{"formula": "MgZn3Se4", "sg": "No. 215", "case": "C_Zn, an ordered alloy", "xc": "r²SCAN", "QTAIM charge of the C atom with the defect in the +2 charge state [e]": -0.39, "QTAIM charge of the C atom with the defect in the +1 charge state [e]": -0.41, "QTAIM charge of the C atom with the defect in the 0 charge state [e]": -0.13, "QTAIM charge of the C atom with the defect in the -1 charge state [e]": -0.70, "QTAIM charge of the C atom with the defect in the -2 charge state [e]": -1.02, "QTAIM charge of the C atom with the defect in the -3 charge state [e]": -1.42}